{"formula": "B1 Ga2 N4 Sb1", "sg": "No. 8", "case": "at a pressure of 5 GPa", "xc": "PET-OMAD-S (machine-learned potential)", "volume [Å³ per atom]": 10.6}